Computed values

tetragonal intermetallic VCr₈ (space group I4/mmm, no. 139), (100) facet, thickness t = 8.5 Å by HSE12s -> workfunction 3.79 eV
USi2 (space group I41/amd), (100) surface, 7.7 Å film by r²SCAN -> workfunction 3.77 eV [experimental value: USi2 (phase not stated): work function 3 eV (thermionic emission)]
TiTaMn (space group I4mm), (110) surface, 10.7 Å film by HISS -> workfunction 4.53 eV
Mg5Ni (space group P4/mmm), (110) surface, 4.4 Å film by r²SCAN -> workfunction 3.50 eV
NbInS2, (11-20) film, about 8 Å thick, with V for the outermost Nb by PBEsol -> workfunction 4.43 eV
cubic intermetallic TaTcIrAl (space group F4̄3m, no. 216), (110) facet, thickness t = 10.9 Å by PBEsol -> workfunction 4.70 eV
monoclinic intermetallic W₂Mo₈Cr (space group C2/m, no. 12), (100) facet, thickness t = 7.6 Å by BEEF-vdW -> workfunction 4.45 eV
trigonal TiV₃C₂P₂ (space group P3m1, no. 156), (112̄0) facet, thickness t = 7.6 Å by v2-sregTM -> workfunction 4.46 eV